DFT results

Co₂La₅Sn in I4/mcm, No. 140; r2SCAN; fractional change in magnetic moment per fractional change in volume 2.44; bulk modulus 43.6 GPa
La3Fe2C6 in P21/m; r2SCAN; fractional change in magnetic moment per fractional change in volume 1.34; bulk modulus 84.2 GPa
Ba₃Fe₂O₉Zr in P3̄m1, No. 164; r2SCAN+U; fractional change in magnetic moment per fractional change in volume 0.37; bulk modulus 149 GPa
AuMg₃Y₄ in P4/mmm, No. 123; r2SCAN; fractional change in magnetic moment per fractional change in volume 1.06; bulk modulus 51.2 GPa
As₄Co₃La₂ in P4̄m2, No. 115; r2SCAN; fractional change in magnetic moment per fractional change in volume 1.27; bulk modulus 103 GPa
Co₄Pt in Imma, No. 74; r2SCAN; fractional change in magnetic moment per fractional change in volume 0.44; bulk modulus 221 GPa
CaFeMnSi₂ in I4̄m2, No. 119; r2SCAN; fractional change in magnetic moment per fractional change in volume 1.17; bulk modulus 84.4 GPa
Au₅Ti₃ in P4/mmm, No. 123; r2SCAN; fractional change in magnetic moment per fractional change in volume 1.63; bulk modulus 156 GPa